SnAu₂BaSe₄ (I222, #23), (001) face; DFT (r2SCAN); surface formation energy 0.27 J m-2
Sc7As3S6 (P-31m), (2-1-11) surface; DFT (r2SCAN); surface formation energy 0.78 J m-2